Computed values

decomposition of surface-bound H2 to 2 surface-bound hydrogen atoms on Ru(0001) already carrying 11.8 O per nm², 1.02 nm² cell by harmonic transition-state theory on rev-vdW-DF2 (remark: this method missed its lab check on clean surfaces' barriers; a stray imaginary mode, so a lower structure may lie near) -> base-10 logarithm of the forward reaction rate constant in s⁻¹ at 200 °C 7.5, base-10 logarithm of the forward reaction rate constant in s⁻¹ at 300 °C 7.8, base-10 logarithm of the forward reaction rate constant in s⁻¹ at 400 °C 8.1
N(CH3)2* + NH3* → HN(CH3)2* + NH2* on Mo(111) by harmonic transition-state theory on RPBE//rev-vdW-DF2 -> log10 of the forward rate coefficient in s⁻¹ per surface site at 200 °C, for unit coverages of the reactants 7.9, log10 of the forward rate coefficient in s⁻¹ per surface site at 300 °C, for unit coverages of the reactants 8.7, log10 of the forward rate coefficient in s⁻¹ per surface site at 400 °C, for unit coverages of the reactants 9.2, log10 of the reverse rate constant in s⁻¹ at 300 °C, per site at unit coverages 6.8